{"compound": "Co7Ge8NbTe8", "space_group": "#1", "system": "(012) face, ISPIN = 1", "method": "r2SCAN meta-GGA", "remark": "may be polar", "γ_surf [J m⁻²]": 0.86}
{"compound": "Y3Pt2Ga9", "space_group": "Immm", "system": "(001) surface", "method": "r2SCAN meta-GGA", "γ_surf [J m⁻²]": 1.35}
{"compound": "ThRh2Si2", "space_group": "I4/mmm", "system": "(105) surface", "method": "r2SCAN meta-GGA", "γ_surf [J m⁻²]": 1.69}
{"compound": "ordered Sn0.25Ge0.75O2", "space_group": "#71", "system": "(121) face", "method": "r2SCAN meta-GGA", "γ_surf [J m⁻²]": 1.27}